Simulation summary

BEEF-vdW predicts that Hf2Al3 (space group Fdd2) has a mean atomic volume of 18 Å3/atom.